According to HISS + transition-state theory with a kT/h prefactor, a Ge dangling bond backed by two Si and one Ge near the interface of SiO2 on relaxed Si0.5Ge0.5(001) (0.5 Å into the Si0.5Ge0.5 from interface 2, total charge 0, reaction: Ge-H + NH3 → Ge-NH2 + H2) (remark: one path at one site in one model; the bonds that change differ from those named; an end point may not be fully relaxed; not checked against measurements) has a log10 of the zero-point-corrected forward rate per second (at 125 °C) of -5.9, a log10 of the zero-point-corrected forward rate per second (at 400 °C) of 2.0, a log10 of the zero-point-corrected reverse rate per second (at 125 °C) of 8.9 and a log10 of the zero-point-corrected reverse rate per second (at 400 °C) of 10.8. At the RPBE + transition-state theory with a kT/h prefactor level, vacant O site near the junction of SiO2 with the (110) surface of Si (0.7 Å into the amorphous SiO2 from interface 1, total charge 0, reaction: Si-Si + H2 → Si-H + H-Si) (remark: one path at one site in one model; may include a change elsewhere in the stack; not checked against measurements) shows a log10 of the zero-point-corrected forward rate per second (at 125 °C) of -6.0, a log10 of the zero-point-corrected forward rate per second (at 400 °C) of 1.9, a log10 of the zero-point-corrected reverse rate per second (at 125 °C) of -13.3 and a log10 of the zero-point-corrected reverse rate per second (at 400 °C) of -2.4. At the RPBE + transition-state theory with a kT/h prefactor level, a regular As-As bond near the interface of Al2O3 on As-terminated In0.5Ga0.5As(001) (1.2 Å into the In0.5Ga0.5As from interface 1, the upper As-terminated (001) face of In0.5Ga0.5As against Al2O3, total charge 0, reaction: among the atoms of As-As + HCl, a step that breaks As-As and As-H and forms As-As and As-H) (remark: one path at one site in one model; a more direct path may be much lower; not checked against measurements) shows a log10 of the zero-point-corrected forward rate per second (at 125 °C) of -4.8, a log10 of the zero-point-corrected forward rate per second (at 400 °C) of 2.7, a log10 of the zero-point-corrected reverse rate per second (at 125 °C) of -14.0 and a log10 of the zero-point-corrected reverse rate per second (at 400 °C) of -2.8. At the HISS + transition-state theory with a kT/h prefactor level, an O vacancy near the interface of orthorhombic Hf0.5Zr0.5O2(100) on amorphous Al2O3 (0.1 Å into the orthorhombic Hf0.5Zr0.5O2 from interface 2, total charge +1, reaction: H in the O vacancy → the vacancy + H on a nearby anion) (remark: one path at one site in one model; the reactants have a lower arrangement; not checked against measurements) shows a log10 of the zero-point-corrected forward rate per second (at 125 °C) of -28.4 and a log10 of the zero-point-corrected forward rate per second (at 400 °C) of -11.3. According to LC-ωPBE + transition-state theory with a kT/h prefactor, a germanium dangling bond back-bonded to three germanium atoms near the interface of GeO2 with Ge(001) (0.9 Å into the Ge from interface 1, total charge 0, reaction: among the atoms of Ge• + NH3, a step that breaks Ge-Ge and N-H and forms Ge-H and Ge-N) (remark: one path at one site in one model; a more direct path may be much lower; an end point may not be fully relaxed; may include a change elsewhere in the stack; more than one step, with one saddle converged; not checked against measurements) has a log10 of the zero-point-corrected forward rate per second (at 125 °C) of -12.1 and a log10 of the zero-point-corrected forward rate per second (at 400 °C) of -1.7. At the r2SCAN + transition-state theory with a kT/h prefactor level, a regular Si-O bond near the interface of amorphous Al2O3 on amorphous SiO2 (0.4 Å into the amorphous Al2O3 from interface 1, total charge 0, reaction: Si-O + H2 → Si-H + H-O) (remark: one path at one site in one model; more than one step, with one saddle converged; not checked against measurements) shows a log10 of the zero-point-corrected forward rate per second (at 125 °C) of -26.3, a log10 of the zero-point-corrected forward rate per second (at 400 °C) of -10.1, a log10 of the zero-point-corrected reverse rate per second (at 125 °C) of -13.5 and a log10 of the zero-point-corrected reverse rate per second (at 400 °C) of -2.5. According to RPBE + transition-state theory with a kT/h prefactor, oxygen vacancy (V_O) close to the interface between amorphous HfO2 and amorphous SiO2 (model 2) (1.2 Å into the amorphous SiO2 from interface 1, total charge 0, reaction: Si-Si + HF → Si-F + H-Si) (remark: one path at one site in one model; an end point may not be fully relaxed; may include a change elsewhere in the stack; the reactants have a lower arrangement; not checked against measurements) has a log10 of the zero-point-corrected forward rate per second (at 125 °C) of -7.1 and a log10 of the zero-point-corrected forward rate per second (at 400 °C) of 1.3. According to RPBE + transition-state theory with a kT/h prefactor, a •N≡Ga2Al center near the Si3N4 interface with polar Al0.25Ga0.75N surfaces (0.8 Å into the Al0.25Ga0.75N from interface 2, the N face, (000-1), of Al0.25Ga0.75N against Si3N4, total charge 0, reaction: N-H → bare N + H on a nearby anion) (remark: one path at one site in one model; not checked against measurements) has a log10 of the zero-point-corrected forward rate per second (at 125 °C) of -3.2, a log10 of the zero-point-corrected forward rate per second (at 400 °C) of 3.6, a log10 of the zero-point-corrected reverse rate per second (at 125 °C) of 8.6 and a log10 of the zero-point-corrected reverse rate per second (at 400 °C) of 10.6. At the HISS + transition-state theory with a kT/h prefactor level, a Si dangling bond with three O back-bonds near the nitrided SiO2/Si0.75Ge0.25(110) interface, with the Si0.75Ge0.25 strained to Si (6.1 Å into the amorphous SiO2 from interface 1, total charge 0, reaction: Si• + HF → Si-F + H) (remark: one path at one site in one model; the released atom ends up bonded, not free; the reactants have a lower arrangement; not checked against measurements) shows a log10 of the zero-point-corrected forward rate per second (at 125 °C) of 2.1 and a log10 of the zero-point-corrected forward rate per second (at 400 °C) of 6.8. At the RPBE + transition-state theory with a kT/h prefactor level, an O vacancy near the interface of SiO2 on the polar faces of 4H-SiC (1.2 Å into the amorphous SiO2 from interface 2, the C face, (000-1), of 4H-SiC against SiO2, total charge 0, reaction: among the atoms of Si-Si + H2, a step that breaks H-H and forms Si-H and Si-H) (remark: one path at one site in one model; a more direct path may be much lower; not checked against measurements) shows a log10 of the zero-point-corrected forward rate per second (at 125 °C) of -1.9, a log10 of the zero-point-corrected forward rate per second (at 400 °C) of 4.4, a log10 of the zero-point-corrected reverse rate per second (at 125 °C) of -17.9 and a log10 of the zero-point-corrected reverse rate per second (at 400 °C) of -5.1. At the HSE06+D3(BJ) + transition-state theory with a kT/h prefactor level, an O dangling bond (backed by one Si) near the interface of amorphous SiO2 on monolayer MoS2 (2.4 Å into the amorphous SiO2 from interface 2, total charge 0, reaction: O-H → bare O + H on a nearby anion) (remark: one path at one site in one model; an end point may not be fully relaxed; not checked against measurements) shows a log10 of the zero-point-corrected forward rate per second (at 125 °C) of -16.9 and a log10 of the zero-point-corrected forward rate per second (at 400 °C) of -4.5. According to HSE06 + transition-state theory with a kT/h prefactor, a dangling bond on a Ge atom back-bonded to two Ge and one Si, near the interface between SiO2 and unstrained Si0.25Ge0.75(001) (0.5 Å into the Si0.25Ge0.75 from interface 2, total charge 0, reaction: Ge-H + H2O → Ge-OH + H2) (remark: one path at one site in one model; not checked against measurements) has a log10 of the zero-point-corrected forward rate per second (at 125 °C) of -10.1 and a log10 of the zero-point-corrected forward rate per second (at 400 °C) of -0.5. According to HISS + transition-state theory with a kT/h prefactor, an N DB with three Ga back bonds near the SiO2/GaN interfaces on the polar faces (0.9 Å into the GaN from interface 2, the N face, (000-1), of GaN against SiO2, total charge 0, reaction: N-H → bare N + H on a nearby anion) (remark: one path at one site in one model; not checked against measurements) has a log10 of the zero-point-corrected forward rate per second (at 125 °C) of -1.2 and a log10 of the zero-point-corrected forward rate per second (at 400 °C) of 4.8. At the r2SCAN+rVV10 + transition-state theory with a kT/h prefactor level, intact Si–Si bond close to the Si4O5N2/Si(001) interface (1.0 Å into the Si from interface 1, total charge 0, reaction: Si-Si + H2S → Si-SH + H-Si) (remark: one path at one site in one model; not checked against measurements) shows a log10 of the zero-point-corrected forward rate per second (at 125 °C) of -6.2, a log10 of the zero-point-corrected forward rate per second (at 400 °C) of 1.9, a log10 of the zero-point-corrected reverse rate per second (at 125 °C) of 1.6 and a log10 of the zero-point-corrected reverse rate per second (at 400 °C) of 6.5. According to HSE06 + transition-state theory with a kT/h prefactor, an O vacancy near the interface of HfO2 on Ge(001) (2.4 Å into the amorphous HfO2 from interface 1, the upper (001) face of Ge against HfO2, total charge +1, reaction: H in the O vacancy → the vacancy + H on a nearby anion) (remark: one path at one site in one model; more than one step, with one saddle converged; not checked against measurements) has a log10 of the zero-point-corrected forward rate per second (at 125 °C) of -15.4 and a log10 of the zero-point-corrected forward rate per second (at 400 °C) of -3.6. According to RPBE + transition-state theory with a kT/h prefactor, an O monovacancy close to the am-SiO2/beta-Ga2O3(-201) heterointerface (5.1 Å into the amorphous SiO2 from interface 1, total charge 0, reaction: Si-Si + HF → Si-F + H-Si) (remark: one path at one site in one model; an end point may not be fully relaxed; not checked against measurements) has a log10 of the zero-point-corrected forward rate per second (at 125 °C) of 1.3, a log10 of the zero-point-corrected forward rate per second (at 400 °C) of 6.3, a log10 of the zero-point-corrected reverse rate per second (at 125 °C) of -18.0 and a log10 of the zero-point-corrected reverse rate per second (at 400 °C) of -5.2. At the r2SCAN + transition-state theory with a kT/h prefactor level, an O vacancy near the interface of monoclinic-phase ZrO2(001) on an amorphous SiO2 layer (0.2 Å into the monoclinic ZrO2 from interface 1, total charge 0, reaction: the O vacancy + H2 → 2 H on its cations) (remark: one path at one site in one model; not checked against measurements) shows a log10 of the zero-point-corrected forward rate per second (at 125 °C) of 4.2, a log10 of the zero-point-corrected forward rate per second (at 400 °C) of 8.0, a log10 of the zero-point-corrected reverse rate per second (at 125 °C) of -6.6 and a log10 of the zero-point-corrected reverse rate per second (at 400 °C) of 1.6. According to r2SCAN + transition-state theory with a kT/h prefactor, V_N near the interface of coherently strained Al0.25Ga0.75N on GaN(0001) (0.9 Å into the GaN from interface 2, the N face, (000-1), of GaN against Al0.25Ga0.75N, total charge +2, reaction: H in the N vacancy → the vacancy + H on a nearby anion) (remark: one path at one site in one model; not checked against measurements) has a log10 of the zero-point-corrected forward rate per second (at 125 °C) of -15.2, a log10 of the zero-point-corrected forward rate per second (at 400 °C) of -3.5, a log10 of the zero-point-corrected reverse rate per second (at 125 °C) of 5.2 and a log10 of the zero-point-corrected reverse rate per second (at 400 °C) of 8.6. At the HSE06 + transition-state theory with a kT/h prefactor level, a trivalent silicon defect (neighbors: 2 Ge + 1 Si) near the interface of Si-lattice-matched strained Si0.75Ge0.25(001) with a HfO2-on-SiO2 dielectric (0.6 Å into the Si0.75Ge0.25 from interface 4, the lower (001) face of Si0.75Ge0.25 against SiO2, total charge +1, reaction: Si-H → H in one of that atom's back bonds) (remark: one path at one site in one model; a carrier stays in the bands, so the reacting atoms have another charge; this method missed its lab check) shows a log10 of the zero-point-corrected forward rate per second (at 125 °C) of -6.1, a log10 of the zero-point-corrected forward rate per second (at 400 °C) of 1.9, a log10 of the zero-point-corrected reverse rate per second (at 125 °C) of 10.2 and a log10 of the zero-point-corrected reverse rate per second (at 400 °C) of 11.5. At the HSE06 + transition-state theory with a kT/h prefactor level, an ordinary Al-O bond near the interface of Al2O3 with 4H-SiC(0001) (1.3 Å into the amorphous Al2O3 from interface 1, the Si face, (0001), of 4H-SiC against Al2O3, total charge 0, reaction: among the atoms of Al-O + HF, a step that breaks O-H and forms O-H) (remark: one path at one site in one model; a more direct path may be much lower; not checked against measurements) shows a log10 of the zero-point-corrected forward rate per second (at 125 °C) of 0.2, a log10 of the zero-point-corrected forward rate per second (at 400 °C) of 5.6, a log10 of the zero-point-corrected reverse rate per second (at 125 °C) of 5.2 and a log10 of the zero-point-corrected reverse rate per second (at 400 °C) of 8.6. According to HSE06 + transition-state theory with a kT/h prefactor, an undercoordinated Si atom with a dangling bond and bonds to one O and two Si near the dielectric-semiconductor interface in model 2 of the HfO2/SiO2/Si(001) stack (0.5 Å into the Si from interface 1, the upper (001) face of Si against SiO2, total charge 0, reaction: Si• + H2O → Si-OH + H) (remark: one path at one site in one model; the released atom ends up bonded, not free; not checked against measurements) has a log10 of the zero-point-corrected forward rate per second (at 125 °C) of 10.0, a log10 of the zero-point-corrected forward rate per second (at 400 °C) of 11.4, a log10 of the zero-point-corrected reverse rate per second (at 125 °C) of -12.0 and a log10 of the zero-point-corrected reverse rate per second (at 400 °C) of -1.6. At the HSE06 + transition-state theory with a kT/h prefactor level, a regular Al-O bond near the interface of Al2SiO5 on GaN(0001) (1.1 Å into the amorphous Al2SiO5 from interface 2, the N face, (000-1), of GaN against Al2SiO5, total charge 0, reaction: Al-O + H2 → Al-H + H-O) (remark: one path at one site in one model; the bonds that change differ from those named; not checked against measurements) shows a log10 of the zero-point-corrected forward rate per second (at 125 °C) of -3.2 and a log10 of the zero-point-corrected forward rate per second (at 400 °C) of 3.6. At the RPBE + transition-state theory with a kT/h prefactor level, a •N≡Al3 center near the interface of Al2O3 on Al0.25Ga0.75N(0001) (1.1 Å into the Al0.25Ga0.75N from interface 2, the N face, (000-1), of Al0.25Ga0.75N against Al2O3, total charge 0, reaction: N-H → bare N + H on a nearby anion) (remark: one path at one site in one model; not checked against measurements) shows a log10 of the zero-point-corrected forward rate per second (at 125 °C) of -2.5 and a log10 of the zero-point-corrected forward rate per second (at 400 °C) of 4.0. At the HSE06 + transition-state theory with a kT/h prefactor level, a V_O defect in the vicinity of the interface between Al2O3 and the In-terminated (001) surface of InP (0.1 Å into the amorphous Al2O3 from interface 1, the upper cation-terminated (001) face of InP against Al2O3, total charge 0, reaction: the O vacancy + H2 → 2 H on its cations) (remark: one path at one site in one model; not checked against measurements) shows a log10 of the zero-point-corrected forward rate per second (at 125 °C) of 1.7 and a log10 of the zero-point-corrected forward rate per second (at 400 °C) of 6.5. According to HISS + transition-state theory with a kT/h prefactor, a V_O defect in the vicinity of the interface between Al2O3 and the As-terminated (001) surface of GaAs (2.5 Å into the amorphous Al2O3 from interface 1, the upper As-terminated (001) face of GaAs against Al2O3, total charge +1, reaction: H in the O vacancy → the vacancy + H on a nearby anion) (remark: one path at one site in one model; not checked against measurements) has a log10 of the zero-point-corrected forward rate per second (at 125 °C) of -15.6 and a log10 of the zero-point-corrected forward rate per second (at 400 °C) of -3.7. At the r2SCAN+rVV10 + transition-state theory with a kT/h prefactor level, a near-interface Ga dangling bond with three N back-bonds at HfO2/GaN(0001) (0.7 Å into the GaN from interface 1, the Ga face, (0001), of GaN against HfO2, total charge 0, reaction: Ga• + HF → Ga-F + H) (remark: one path at one site in one model; the released atom ends up bonded, not free; not checked against measurements) shows a log10 of the zero-point-corrected forward rate per second (at 125 °C) of 4.9 and a log10 of the zero-point-corrected forward rate per second (at 400 °C) of 8.4.